| compound | symmetry | case | measured | method | remark | result |
|---|---|---|---|---|---|---|
| In4PAs3 | #25 | (001) biaxial strain, ε = +2.4% | - | DFT-PBE | without LO-TO splitting | top zone-centre optical mode 281 cm-1 |
| gamma-CuBr | #216 | - | band gap 3.08 eV (γ, 0 K, direct) | GLLB-SC | - | computed energy gap 2.1 eV |
| MoReTe4 | - | 2D sheet | - | DFT-PBEsol | - | work function φ 4.5 eV |
| Pb8Cd2S5Te5 | #8 | [100] axis strained uniaxially by -1% | - | DFT-PBE | - | average volume per atom 31 Å^3/atom |
| YSc2P3 | #123 | - | - | PET-MAD-S 1.6 (machine-learned potential) | - | wavenumber of the lowest-lying optical phonon at the Brillouin zone centre (negative if imaginary) 67.71 cm-1 |
| Ta3V | #10 | (001) biaxial strain, ε = -0.8% | - | PET-OMAD-S (machine-learned potential) | - | strain energy per atom 0.684 meV atom⁻¹; mean in-plane stress σ_∥ (positive = tensile) -0.861 GPa |
| Co3Al | #59 | - | - | DFT (LDA) | - | density of states N(E) averaged over approximately E_F ± 0.2 eV 1.323 states/eV per atom; electron spin polarization in an energy window around E_F -55.73 %; highest spin moment of any atom 1.175 μ_B |
| Lu3GaN4 | Pm-3m | - | - | DFT-PBEsol | - | G_H 138.2 GPa; E_Hill 333.7 GPa; stiffness matrix element C11 383.5 GPa; stiffness matrix element C12 93.44 GPa; stiffness matrix element C44 133.8 GPa |
| MgSc2C2 | P-6m2 | -1% biaxial strain in the (0001) plane | - | MACE-MPA-0 (machine-learned potential) | - | average volume per atom 15 Å^3/atom |
| Al5P4Bi | I-4 | - | - | revPBE+D3 | - | bulk modulus B 77 GPa |
| Zr2CSi | #59 | - | - | DFT (r2SCAN) | - | a-axis length 3.328 Å; unit-cell edge length b 5.168 Å; lattice parameter c 7.571 Å; D_calc 5.675 g/cm3; average nearest-neighbor distance 2.383 Å |
| Ge4SSe2Te | #6 | [010] axis strained uniaxially by +3% | - | rev-vdW-DF2 | - | a-axis length 4.342 Å; unit-cell edge length b 4.036 Å; lattice parameter c 11.07 Å; D_calc 5.205 g/cm3; average nearest-neighbor distance 2.565 Å; minimum distance from Ge to its nearest neighbors 2.419 Å |